Calculated properties

crystal & space group & case & theory & remark & result \\
\hline
Ho(TeO$_{3}$)Cl & Pnma, #62 & calculated at 600 K & r²SCAN & - & lattice thermal conductivity κ$_{L}$ of an individual 100 nm crystallite along the a axis 0.49 W/(m·K); intragranular κ$_{lat}$ along the b axis (grain size 100 nm) 1.3 W/(m·K); κ$_{L}$ ∥ c (within one 100 nm grain) 0.90 W/(m·K) \\
Li2MgSi & P-43m & - & HSE06+SOC & - & Seebeck coefficient S (undoped, DOS scattering, 300 K) -127 uV/K; Seebeck coefficient S (undoped, DOS scattering, 600 K) -115 uV/K; Seebeck coefficient S (undoped, DOS scattering, 900 K) -82 uV/K \\
ZnSnAsP & Cc, #9 & - & r²SCAN & - & n for E ∥ (θ = 49° from z, φ = 0° from x) 3.415; n (E ∥ b) 3.450; n for E ∥ (θ = 41° from z, φ = 180° from x) 3.493 \\
Ag$_{2}$ZnIn$_{2}$S$_{5}$ & Cm, #8 & - & r2SCAN+SOC & The undoped crystal's own electrons and holes change the coefficient by 10 μV/K or more up to 10¹⁸ per cm³ at 600 K and up to 10¹⁹ at 900 K, and the second set's often at heavier doping and lower temperature too. Those values, of which some even have their sign reversed, hang on the gap, and on giving electrons and holes the same relaxation time. r2SCAN usually makes a gap too narrow. HSE06 gives these bands a gap of 1.25 eV & Seebeck coefficient S (undoped, DOS scattering, 600 K) -492 uV/K; Seebeck coefficient S (undoped, DOS scattering, 900 K) -330 uV/K \\
monoclinic zinc diarsenide & - & - & r²SCAN & - & per-axis rms displacement of Zn atoms from equilibrium at 298 K 0.104 Å; per-axis rms displacement of As atoms from equilibrium at 298 K 0.091 Å \\
MgAl$_{4}$O$_{7}$ & C2/c, #15 & free carriers (electrons) & HSE06+SOC & - & Seebeck coefficient S at T = 600 K and doping concentration 1e+18 cm⁻³ -468 uV/K; Seebeck coefficient S at T = 600 K and doping concentration 1e+19 cm⁻³ -273 uV/K; Seebeck coefficient S at T = 600 K and doping concentration 1e+20 cm⁻³ -106 uV/K \\
nickel(II) molybdate & Cmcm, #63 & calculated at 300 K & r2SCAN+U & - & phononic part of the thermal conductivity for heat flow along the crystallographic a axis 11 W/(m·K); lattice thermal conductivity along [010] 9.3 W/(m·K); phonon thermal conductivity parallel to c 8.6 W/(m·K) \\
BaLaAgSeS$_{2}$ & Cmcm, #63 & - & r2SCAN+rVV10 & without LO-TO splitting & highest Γ-point phonon frequency 253 1/cm \\
CuNb$_{3}$O$_{8}$ & P2$_{1}$/c, #14 & - & r²SCAN & - & mean Cu on-site force constant 52 N/m; mean Nb on-site force constant 455 N/m; mean O on-site force constant 205 N/m \\
CaMnF5 & C2/c & - & r2SCAN+U & - & rate of change of the top mode's frequency with pressure 8.9 cm-1/GPa; mode Grüneisen parameter of the highest-frequency phonon 1.05; lowest mode Grüneisen parameter γ$_{i}$, excluding modes below 50 cm-1 -7.1; bulk modulus B 75 GPa \\
ZnSn(BO$_{3}$)$_{2}$ & R$\bar{3}$, #148 & calculated at 300 K & r²SCAN & - & force from third-order IFCs as % of that from second-order IFCs at classical thermal displacements 13; four-phonon scattering as a percentage of all scattering of heat-carrying phonons 6; tunnelling contribution as a percentage of thermal conductivity 2 \\
Li6CoCl8 & Fm-3m & - & r2SCAN+U & without LO-TO splitting & highest Γ-point phonon frequency 402 1/cm \\
Ca2LaRuO6 & P-1 & - & r²SCAN & - & phonon cut-off frequency ν$_{max}$ 700 1/cm; phonon band center 319 1/cm; Θ$_{D}$ from the first moment of the phonon DOS 613 K; max. phononic bandgap width 21 1/cm; zero-point vibrational energy 59.4 meV per atom; specific heat capacity at constant volume c$_{V}$ (T = 298 K) 0.481 J/(g K) \\
BaMoO3(SeO3) & P21/c & at 300 K & r²SCAN & - & force from third-order IFCs as % of that from second-order IFCs at classical thermal displacements 15; four-phonon scattering as a percentage of all scattering of heat-carrying phonons 12; tunnelling contribution as a percentage of thermal conductivity 33 \\
Ag2P3O9 & P63/mcm & - & r²SCAN & - & magnetic moment on the silver atom 0.29 Bohr magnetons \\
Ca$_{2}$P$_{2}$Se$_{6}$ & R$\bar{3}$, #148 & calculated at 300 K & r2SCAN+rVV10 & - & median mean free path of heat-carrying phonons 28 nm; κ-weighted median phonon speed 1.8 km s⁻¹; median relaxation time τ of the heat carriers 13 ps \\
ScZr$_{3}$F$_{15}$ & R$\bar{3}$c, #167 & - & r²SCAN & - & band center of the strongest IR absorption 459 1/cm; highest infrared intensity among the vibrational modes 3171 km/mol; sum of IR intensities 9788 km/mol; max. polar LO freq. 651 1/cm \\
MgFeSiO4 & Pnma & - & r2SCAN+U & - & specific heat capacity at constant volume c$_{V}$ (T = 298 K) 0.707 J/(g K) \\
Cu2CdSnSeS3 & Cm & electrons & HSE06+SOC & - & Seebeck coefficient S at T = 900 K and doping concentration 1e+18 cm⁻³ -392 uV/K; Seebeck coefficient S at T = 900 K and doping concentration 1e+19 cm⁻³ -209 uV/K; Seebeck coefficient S at T = 900 K and doping concentration 1e+20 cm⁻³ -83 uV/K \\
SnTa$_{3}$S$_{6}$ & P6$_{3}$/mcm, #193 & holes in the valence band & HSE06+SOC & - & peak τ-scaled power factor σS²/τ at room temperature 1.3 ×10¹⁰ W/(m K² s); peak τ-scaled power factor σS²/τ at 600 K 4.8 ×10¹⁰ W/(m K² s); peak τ-scaled power factor σS²/τ at 900 K 10 ×10¹⁰ W/(m K² s) \\
CdZn$_{3}$Te$_{4}$ & P$\bar{4}$3m, #215 & - & r2SCAN and r2SCAN+rVV10 & signs depend on the cell's orientation & r41 Pockels coefficient -4.07 pm/V \\
Ca$_{3}$Al$_{2}$P$_{4}$ & C2/c, #15 & - & r2SCAN+SOC & - & Seebeck coefficient α (undoped, direction of maximum σ, T = 900 K) 406 uV/K; thermoelectric power of the undoped crystal along its second-best conducting axis at 900 K 96 uV/K; intrinsic thermopower along the third most conductive direction at 900 K -144 uV/K \\
Ge$_{3}$SeS$_{2}$ & P2$_{1}$/m, #11 & calculated at 600 K & r2SCAN+rVV10 & - & median mean free path of heat-carrying phonons 4.2 nm; κ-weighted median phonon speed 1.7 km s⁻¹; median relaxation time τ of the heat carriers 2.3 ps \\
As$_{2}$Te$_{2}$Se & R$\bar{3}$m, #166 & - & r2SCAN+rVV10 & - & percent change in lattice parameter a per 1% change in volume 0.14; per cent change in c-axis length for a unit-cell volume change of 1 per cent 0.73 \\